{"formula": "first intermediate in the aqueous cleavage of the Si-Si bond of SiH2(OH)-SiH2OH (a cluster model of silicon) by F⁻", "case": "3 further explicit waters, etchant at 1 mol/L, associative path; at this point: adduct", "xc": "B3LYP-D4/C-PCM", "Si-Si distance (bond to the leaving group) [Å]": 2.353, "Si-F distance (new bond) [Å]": 1.822, "angle between the new bond and the bond to the leaving group [degrees]": 83}